Calculated properties

| Crystal | Symmetry | Case | Functional | Remark | 295 K Hall concentration (unsigned, from the mean Hall coefficient) [×10²² cm⁻³] | Hall-effect mobility at 295 K per nm of carrier mean free path [cm² V⁻¹ s⁻¹] |
|---|---|---|---|---|---|---|
| half-Heusler HfRuSb | - | r2SCAN-relaxed structure | LAK + Boltzmann transport with a constant mean free path | the same calculation in r2SCAN missed its lab check | 2.88 | 2.04 |
| NbRh | Pmma, no. 51 | r2SCAN-relaxed structure, b < c < a | r²SCAN+SOC + Boltzmann transport with a constant mean free path | the same calculation in r2SCAN missed its lab check | 5.86 | 1.29 |
| AlB2-type VB2 | P6/mmm | r2SCAN structure | PBEsol + Boltzmann transport with a constant mean free path | the same calculation in r2SCAN missed its lab check | 16.4 | 0.535 |
| fluorite-type H2Sc | Fm-3m, no. 225 | r2SCAN-relaxed structure | LAK + Boltzmann transport with a constant mean free path | the same calculation in r2SCAN missed its lab check | 44.4 | 0.111 |